First-principles data

## Ti3Mo2Cu (space group P4/mmm)
PET-OMat-S (machine-learned potential) results
lowest optical phonon at the zone centre (negative if imaginary): 49.66 cm⁻¹

## Na$_{6}$HgSn$_{2}$ (space group C2/m)
MACE-MPA-0 (machine-learned potential) results
remark: doubtful: it relaxed to a cell whose proportions differ from the given one's by over 8%
lowest optical phonon at the zone centre (negative if imaginary): 28.65 cm⁻¹

## Ir$_{7}$Al$_{3}$ (space group C2/m)
MACE-MPA-0 (machine-learned potential) results
lowest optical phonon at the zone centre (negative if imaginary): 69.42 cm⁻¹

## TaO2 (space group I41/a), +3% shear strain between [110] and [001]
DFT-HSE06 results
lowest optical phonon at the zone centre (negative if imaginary): 57.19 cm⁻¹

## tetragonal AgErLa2 (space group I4/mmm)
MACE-MPA-0 (machine-learned potential) results
lowest optical phonon at the zone centre (negative if imaginary): 40.78 cm⁻¹

## NbMo (space group Pm-3m), -1% axial strain in the [110] direction
PET-OMAD-S (machine-learned potential) results
lowest optical phonon at the zone centre (negative if imaginary): 246.8 cm⁻¹

## Hf$_{4}$VS$_{8}$Te$_{2}$ (space group P3m1)
rVV10 results
lowest optical phonon at the zone centre (negative if imaginary): 12.39 cm⁻¹

## RbLiCdSe$_{2}$ (space group I-4m2)
DFT-r2SCAN results
lowest optical phonon at the zone centre (negative if imaginary): 52.39 cm⁻¹

## In$_{4}$GaScAs$_{6}$ (space group Pmm2)
PET-OMAD-S (machine-learned potential) results
lowest optical phonon at the zone centre (negative if imaginary): 32.36 cm⁻¹

## Cs$_{2}$InCl$_{5}$ (space group P4/mmm)
DFT-PBEsol results
lowest optical phonon at the zone centre (negative if imaginary): 36.89 cm⁻¹

## KAgO2 (space group C2/m)
SevenNet-l3i5 (machine-learned potential) results
lowest optical phonon at the zone centre (negative if imaginary): 82.94 cm⁻¹

## C$_{4}$H$_{5}$BrN$_{2}$O (space group P-1), at 1 gigapascals
PET-OMat-S+D3(BJ) (machine-learned potential) results
lowest optical phonon at the zone centre (negative if imaginary): 48.34 cm⁻¹

## CS$_{2}$ (space group P4$_{2}$/mnm), (001)-plane biaxial strain: +2.25%
rVV10 results
lowest optical phonon at the zone centre (negative if imaginary): 52.55 cm⁻¹

## Mn$_{2}$Fe$_{3}$Pt$_{2}$Co (space group Pmm2)
DFT-r2SCAN results
remark: doubtful: it relaxed to a cell whose proportions differ from the given one's by over 8%
lowest optical phonon at the zone centre (negative if imaginary): 80.62 cm⁻¹

## Sc$_{4}$LiAg$_{3}$ (space group P4/mmm)
PET-OMAD-S (machine-learned potential) results
lowest optical phonon at the zone centre (negative if imaginary): 59.72 cm⁻¹

## KIBr (space group Cm)
DFT-r2SCAN results
lowest optical phonon at the zone centre (negative if imaginary): 14.63 cm⁻¹
mean electronic relative permittivity: 4.400
long-wavelength refractive index (mean over directions): 2.098